DFT results

Formula & Case & Theory & Remark & Solute segregation energy, referenced to a substitutional site in bulk Mo (negative values favour segregation) [eV] \\
\hline
Y at the Σ13 (510)[001] symmetric tilt grain boundary in bcc Mo & substitutional at the most compressed Mo site, one solute per 0.76 nm² & r2SCAN & this method missed its lab check & 0.51 \\